DFT results

| crystal | space group | system | method | remark | result |
|---|---|---|---|---|---|
| interstitial F in amorphous InGaZnO4 of low density (5.53 g/cm³) | - | charge -1, as a fluoride ion, with F bonded to Ga at 1.94 Å, In at 2.17 Å | r2SCAN | a learned potential made the glass | highest harmonic vibrational frequency of the defect atoms (host fixed) 384 cm-1; Bader charge of that F -0.79 e |
| the intermediate in the aqueous cleavage of the W-O bond of WO2(OH)-OWO2OH (a cluster model of WO3) by H2PO4⁻ | - | 3 further explicit waters, etchant at 1 mol/L, a path on which the metal first binds the new group; at this point: with the bond whole and a new group other than water on the metal | B3LYP-D4/C-PCM | - | W-O bond distance (bond to the leaving group) 2.124 angstrom |
| amorphous InGaZnO_x (In/Ga/Zn molar ratio 4/1/1) | - | Ga atom (neighbours O at 1.83, 1.83, 1.84 and 1.92 Å; nearest metal In at 2.93 Å), defect-free, quenched sample 4 | r²SCAN ΔSCF | not checked against measurements; a learned potential made the glass | ΔBE(Ga 2p) relative to the Ga mean in the defect-free film 0.16 eV |
| Ni2Al3 | P-3m1 | (10-11) surface, outer planes as cut: Al/Al2/Ni/Ni at depths of 0.0/0.1/1.4/1.5 Å, axes: 4.0 × 4.0 × 4.9 Å | optB88-vdW//rev-vdW-DF2 | not checked against measurements | E_surf (at mid-range chemical potentials) 1.56 J/m^2 |
| reaction 1/2 [Al(N(CH3)2)3]2(g) + RhCp(CO)2(g) → RhAl(s) + CpH(g) + 3 CH3NCH2(g) + 2 CO(g) + H2(g) | - | - | r²SCAN+rVV10//rev-vdW-DF2 | this method missed its lab check, putting depositions too far uphill | reaction energy (electronic) 4.96 eV; ΔrG at 200 °C, pi = 1 bar for every gas 0.33 eV; ΔrG at 300 °C, pi = 1 bar for every gas -0.50 eV; ΔrG at 400 °C, pi = 1 bar for every gas -1.34 eV |
| monoclinic HfO2 | P21/c | F on O's site next to interstitial H, charge +1, spin 1/2, on the O site with 3 Hf at a mean 2.08 Å, about C1 symmetry, nucleus: Hf with 7 O at 2.03 to 2.29 Å, 3.53 Å from the atom with the most spin | DD-PBE0 on HSE06 geometries | hardly checked against measurements for such a metal; this charge is never the stable one; the orbital term is left out, and may be large; the isotropic part lacks core polarization | Hf-177 isotropic HFCC 14.5 MHz; dipolar ¹⁷⁷Hf hyperfine coupling constant T (A∥ = a_iso + 2T) -0.41 MHz |
| (110) surface of ZnF2 with one extra ZnF2 unit | - | reaction Zn* + 2 F* + Al(CH3)3(g) → ZnF(CH3)(g) + AlF(CH3)2(g) at the added Zn atom (originally bonded to 5 F), 1.65 nm² cell | RPBE//r²SCAN+rVV10 | r2SCAN+rVV10 missed its lab check on which materials etch | overall reaction energy per removed atom -0.76 eV |
| amorphous oxide of In and Ga in the atomic ratio 3:1 | - | In atom (bonded to 5 O at 2.05 to 2.24 Å) (the higher in coupling of 2 such), defect-free, quenched sample 3 | HSE06 on r²SCAN geometries | such values missed their lab check, which had only other elements; a learned potential made the glass | ¹¹⁵In NQCC (C_Q) 326 MHz |
| bare 2×2-reconstructed Si(111) containing adatoms and rest atoms, following hydrogen adsorption to 5.2 × 10¹⁴ cm⁻² | - | 1.53 nm² cell | rev-vdW-DF2//r²SCAN+rVV10 | a rebuilt layer, which a real surface needn't reach; r2SCAN+rVV10 missed its lab check on level shifts | vacuum-level shift ΔE_vac from the unmodified surface, with the slab-interior potential as reference -0.09 eV |
| Bi-doped SiGe (F-43m, 6.25% of Ge sites substituted, 1.5×10²¹ cm⁻³) | - | ordered alloy, periodic array of neutral dopants, at the undoped r2SCAN lattice, no spin-orbit coupling | HSE06 on r²SCAN geometries | not checked against measurements | ΔE_VBM (doped minus undoped, host cores aligned) -0.051 eV; band-unfolding weight of the VBM state 98 %; Bi-projected weight of the valence-band edge 5.1 %; doping-induced conduction band edge shift (aligned at the host cores) -0.200 eV; fraction of spectral weight preserved at the conduction band edge 87 %; percentage contribution of bismuth to the conduction band minimum (CBM) 9.6 % |
| TS2 for cleavage of the Si–Ge bond of the SiGe model cluster SiH3-GeH3 by HF in water | - | 3 further explicit waters, etchant at 1 mol/L, associative path; at this point: Si-Ge breaks and 2 H transfers | ωB97M-V/SMD//B3LYP-D4 | - | WBI of the Si–Ge bond to the leaving group 0.16; IAO charge on the central Si atom 1.03 e; IAO charge on the leaving Ge -0.33 e |
| fragmentation of an isolated P2H4 molecule into PH2⁻ and PH2 upon electron attachment | - | parent molecule: diphosphane | B2GP-PLYP-D3(BJ)//ωB97X-D3(BJ) | not checked against measurements | 0 K thermochemical threshold energy 1.23 eV |
| CuAu-I ordered InGaAs2 | P-4m2 | Hf on Ga's site, In and Ga in alternate (001) planes (the real alloy is mostly random), charge +1, atom: As with 1 Ga at 2.50 Å, 1 Hf at 2.58 Å and 2 In at 2.66 Å, 2.6 Å from the defect | r²SCAN ΔSCF | such values missed their lab check; one k-point can split like atoms by about 0.3 eV | As 3d core-level shift relative to the perfect crystal 0.13 eV; initial-state component of the arsenic 3d XPS chemical shift, referenced to the defect-free host 0.05 eV; final-state contribution to the As 3d core-level shift relative to the perfect crystal 0.08 eV |
| polar orthorhombic Hf0.5Zr0.5O2 (space group Pca2₁) | - | (001) film at +3% biaxial strain, one quasi-random Hf16Zr16O64 cell, uniform polarization reversal with oxygen crossing the cation planes, through Pbcm | PBEsol | not checked against measurements | energy barrier for polarization reversal 159.3 meV per formula unit; half the switched polarization along c 72.6 μC cm⁻² |
| Nb(110) with 3.3 Br/nm² on the terrace | - | etch step *NbBr2 + *Br → NbBr3(g) (the Nb is an adatom, and takes Br from the terrace), 1.23 nm² cell | RPBE//r²SCAN+rVV10 | not checked against measurements | ΔE to the adsorbed final state, prior to desorption 0.21 eV |
| SiOCH model surface of methylated a-SiO2 (2.8 Si-CH3/nm², 1.4 OH/nm²) | - | MoO2Cl2 adsorbed on a full inhibitor layer of trimethoxy(propyl)silane (bound by Si(nPr)(OMe)3 + H* → SiC5H13O2* + CH4O; 0.7 per nm²), 1.45 nm² cell | r²SCAN+rVV10 | one patch of a glass that a learned potential made; the slab may have a lower form | shortest distance from the molecule's Mo to an inhibitor's O 2.33 angstrom; vertical position of the precursor's Mo atom relative to the topmost non-hydrogen atom of the unperturbed layer, positive above 1.6 angstrom; total Bader charge of the adsorbed molecule -0.09 e |
| gaseous NiOBr | - | name: bromooxonickel | ωB97M-V//ωB97X-D3(BJ) | not checked against measurements; spin-contaminated | vertical IE 10.48 eV |
| gas-phase dissociation GaMe2(NSi2H6) → GaMe(NSi2H6) + CH3 | - | - | PBE0-D3(BJ)//ωB97X-D3(BJ) | not checked against measurements | energy required to break the bond at T = 0 K 3.16 eV |
| two-atom system of uncharged Lu and Os in free space | - | lowest electronic state found | scalar-relativistic r²SCAN | - | highest occupied molecular orbital (HOMO) energy at r = 1.6 Å -3.89 eV; highest occupied molecular orbital (HOMO) energy at r = 1.8 Å -3.76 eV; highest occupied molecular orbital (HOMO) energy at r = 2 Å -3.99 eV |
| the Σ39 (752)[-111] symmetric tilt grain boundary in CsCl-type IrAl | - | - | r2SCAN | - | closest Al-Al approach 2.64 angstrom; d_min(Al-Ir) 2.41 angstrom; closest Ir-Ir approach 2.73 angstrom |
| the product complex of the gas-phase silylation Pt(acac)2 + Si2H6 → Pt(SiH3)(acac) + SiH3OC(CH3)(CHC(CH3)(O)) | - | singlet; acac: acetylacetonate | ωB97X-D3(BJ) | - | Si–O distance (bond formed in the reaction) 1.68 angstrom; MBO(Si–O) for the bond formed during the reaction 1.01 |
| α-gallium nitride | - | Ge atom occupying a N lattice site, net spin 2 μB at charge +3 and 3 μB at charge +2 | r2SCAN | one charge is never the lowest (negative U); the same atoms are lower as another defect; the spin is unsure; one charge would lose its carrier to a band; this method missed its lab check | transition level ε(3+/2+) measured from the VBM -0.49 eV; transition level ε(3+/2+) measured down from the CBM 2.86 eV |
| polar o-ZrO2 co-doped on the cation sublattice with Lu (12.5%) and Ta (12.5%) | - | stress-free, one quasi-random Zr24Lu4Ta4O64 cell | r²SCAN+rVV10 | - | volume per cation 33.85 Å3; average anion off-centring along the polar direction, relative to the fluorite sites 0.288 angstrom |
| gas-phase ion-pair formation e⁻ + V(NMe2)3 → V(NMe2)2⁺ + NMe2⁻ + e⁻ | - | - | r²SCAN-D4//ωB97X-D3(BJ) | not checked against measurements | 0 K thermochemical threshold energy 8.42 eV |
| gaseous YH(OMe)2 | - | name: hydridodimethoxoyttrium | ωB97M-V without VV10//ωB97X-D3(BJ) | - | μ 2.58 D |
| a-In-Ga-Zn-O (In:Ga:Zn = 10:1:1) containing an H_i defect | - | Fermi level at the conduction band minimum, against ½H2 | r2SCAN | a learned potential made the glass; not checked against measurements | SD of E_form over sites (charge state +1) 0.21 eV; SD over sites of the formation energy E_f in the -1 charge state (non-hydride configurations excluded at -1) 0.33 eV |
| substitutional nitrogen impurity (N_O) in amorphous In-Ga-Zn-O of composition In:Ga:Zn = 2:1:1 | - | at an O site originally bonded to Zn at 1.94 Å, In at 2.12 Å, In at 2.14 Å, In at 2.19 Å | HSE06 | a learned potential made the glass; not checked against measurements, and a related check on crystals missed; a single hole may be bound too weakly; one site in one model | transition level ε(+/0) measured down from the CBM 0.56 eV; transition level ε(0/-) measured down from the CBM 1.18 eV; transition level ε(+/0) measured from the VBM 1.74 eV; transition level ε(0/-) measured from the VBM 1.12 eV |
| two-atom system of uncharged Ca and Cd in free space | - | lowest electronic state found, relative to the separate atoms | scalar-relativistic PBE0 | not checked against measurements | interaction energy ΔE_int at 1.2 Å 64.02 eV; interaction energy ΔE_int at 1.3 Å 44.30 eV; interaction energy ΔE_int at 1.4 Å 31.05 eV; interaction energy ΔE_int at 1.5 Å 22.11 eV; interaction energy ΔE_int at 1.6 Å 16.03 eV; interaction energy ΔE_int at 1.8 Å 8.836 eV |
| gaseous FeCl3 | - | name: iron trichloride | ωB97M-V//ωB97X-D3(BJ) | - | energy of the relaxed anion relative to the anion at the neutral geometry -0.24 eV |
| gas-phase dissociation Hf(vinyl)(OMe)3⁺ → Hf(vinyl)(OMe)2⁺ + OCH3 | - | - | ωB97M-V//ωB97X-D3(BJ) | not checked against measurements | 0 K dissociation energy 2.76 eV |
| a regular Si-O bond near the interface of HfO2/SiO2 on Si0.75Ge0.25(001) strained to Si | - | 0.5 Å into the amorphous SiO2 from interface 1, the upper (001) face of Si0.75Ge0.25 against SiO2, total charge 0, reaction: Si-O + HF → Si-F + H-O | HISS + transition-state theory with a kT/h prefactor | one path at one site in one model; may include a change elsewhere in the stack; not checked against measurements | log10(kf/s⁻¹) with zero-point energy correction at 125 °C 0.8; log10(kf/s⁻¹) with zero-point energy correction at 400 °C 6.0; log10 of the ZPE-corrected reverse rate constant in s⁻¹ at 125 °C -0.8; log10 of the ZPE-corrected reverse rate constant in s⁻¹ at 400 °C 5.0 |
| gas-phase reaction BMe2(iBu) → BMe2 + iBu | - | - | a collision-limit estimate on PBE0-D3(BJ) | not checked against measurements | log10 of an upper bound on the high-pressure rate constant in s⁻¹ at 200 °C -24.5; log10 of an upper bound on the high-pressure rate constant in s⁻¹ at 300 °C -16.7; log10 of an upper bound on the high-pressure rate constant in s⁻¹ at 400 °C -11.2 |